First-principles data

We ran mBJ on ordered AgTa0.5Nb0.5O3 [R-3, no. 148] (remark: doubtful) and found that its hole effective mass (harmonic mean over directions) is 2.244 m_e.
We ran revPBE+D3 on aluminium nitride and found that its hole effective mass (harmonic mean over directions) is 0.659 m_e.